First-principles data

monoclinic InSb₂S₄I (C2/m, no. 12) was studied in r²SCAN + SOC, where its r²SCAN bandgap including SOC equals 0.94 eV.

Within r²SCAN + SOC, monoclinic Sn₂O₃ (tin sesquioxide) (C2/m, no. 12) is found to have a r²SCAN bandgap including SOC of 1.54 eV.